{"formula": "GaN(10-10) surface with each top-layer Ga capped by one NH2 and each top-layer N by one H", "case": "band of the N-H stretch of weakly hydrogen-bonded NH bonded to three Ga (one mode per cell) at the reacting site after the step N-H* + HfCl4 → N-HfCl3* + HCl, A_cell = 1.0 nm²", "xc": "r²SCAN+rVV10", "remark": "the product may have lower forms; rough for a hydrogen-bonded group", "anharmonic frequency (Morse estimate) [cm-1]": 3179}
{"formula": "monoclinic hafnium(IV) oxide", "case": "hydrogen-oxygen pair (H_i–O_i), overall spin moment 1 μB when the defect charge is 0, 0 μB when it is -1", "xc": "DD-r²SCAN", "remark": "one charge is never the lowest (negative U)", "(0/-) thermodynamic transition level above the valence band edge [eV]": 2.09, "(0/-) thermodynamic transition level below the conduction band edge [eV]": 4.49}
{"formula": "uncovered (110) face of molybdenum", "case": "C atom (bonded to 3 H and C; one of 2 alike) of intact adsorbed SiH3(NEt2), adsorbed at a surface density of 0.89 × 10¹⁴ per cm²", "xc": "r²SCAN ΔSCF on r²SCAN+rVV10 geometries", "remark": "its lab check passed, but had no case like this; at best metastable, as a reacted form is lower; the hole is probably overscreened in this small cell; a charge-transfer final state, so the main line may lie higher", "binding energy of the C 1s photoemission line (zero at the Fermi level, calibrated using one measured line) [eV]": 285.30}
{"formula": "C-type yttrium sesquioxide", "case": "hafnium-zirconium pair (Hf_Y–Zr_Y), charge +1, spin 1/2, on the Y site with 6 O at a mean 2.28 Å and the Y site with 6 O at a mean 2.28 Å, about C1 symmetry, nucleus: Zr with 6 O at 2.11 to 2.26 Å, part of the defect and with the most spin", "xc": "PBEsol on HSE06 geometries", "remark": "hardly checked against measurements for such a metal; the orbital term is left out, and may be large; the isotropic part lacks core polarization", "b(⁹¹Zr) (axial hf coupling, A∥ = a + 2b) [MHz]": -10.2}
{"formula": "amorphous indium zinc oxide with an atomic In:Zn ratio of 5:1", "case": "O atom (neighbours In at 2.01 Å (which has 5 O), In at 2.02 Å (5 O), In at 2.11 Å (6 O)), lower-energy rearrangement of defect-free quenched sample 7, with a broadening of 1 eV, photon energies calibrated to the peak measured for ZnO", "xc": "r²SCAN with a full core hole", "remark": "such values missed their lab check; a learned potential made the glass", "O K-edge onset energy (σ = 0.25 Mb) [eV]": 531.63, "absorption-weighted mean photon energy ⟨E⟩ at the O K edge from 528 to 548 eV [eV]": 538.28, "energy of the 1st of 4 peaks in the oxygen K-edge X-ray absorption spectrum [eV]": 533.3, "O K-edge NEXAFS peak energy (2nd peak out of 4) [eV]": 534.8, "O K-edge XAS peak energy E_peak (3rd of 4) [eV]": 539.3, "X-ray absorption peak energy E_p (O K edge, 4th of 4 peaks) [eV]": 546.8}
{"formula": "F-43m GaP with [Sn_Ga] = 1.5×10²¹ cm⁻³ (6.25% of Ga sites)", "case": "neutral dopants in a periodic supercell, undoped r2SCAN lattice parameters, without SOC", "xc": "TASK on r²SCAN geometries", "remark": "not checked against measurements", "shift of the valence band maximum on doping, referenced to the host atomic cores [eV]": -0.063, "valence-band-edge spectral weight after doping [%]": 99, "VBM weight on Sn [%]": 1.5, "dopant-induced CB edge shift (host-core reference) [eV]": -0.203, "unfolded spectral weight of the conduction band minimum [%]": 80, "proportion of the CBM wavefunction residing on Sn [%]": 13}
{"formula": "gas-phase dissociative electron attachment e⁻ + Co(CO)2(NO)(NCMe) → Co(CO)(NO)(NCMe)⁻ (rearranged) + CO", "case": "NCMe: acetonitrile", "xc": "B2GP-PLYP-D3(BJ)//ωB97X-D3(BJ)", "remark": "not checked against measurements; the double hybrid and the other functionals disagree", "thermodynamic threshold energy at 0 K [eV]": 1.29}
{"formula": "amorphous gallium zinc oxide with an atomic Ga:Zn ratio of 1:2", "case": "O atom (of a hydroxyl; neighbours Zn at 1.97 Å (which has 4 O), Zn at 2.07 Å (4 O), Zn at 2.08 Å (4 O); H at 0.973 Å; 0.97 Å from the defect) at interstitial H (charge +1; as a hydroxyl; nearest metals Zn at 2.5 Å, Zn at 2.5 Å, Zn at 2.5 Å, Zn at 2.8 Å and Zn at 2.8 Å)", "xc": "r2SCAN", "remark": "not checked against measurements; a learned potential made the glass; without the cell's charged background, about 0.2 eV higher per unit of positive charge; with the core hole its sign may differ", "initial-state ΔBE(O 1s) vs. the O mean in the defect-free film [eV]": 1.67, "initial-state chemical shift of the O 1s XPS binding energy from the same atom's defect-free value [eV]": 1.92}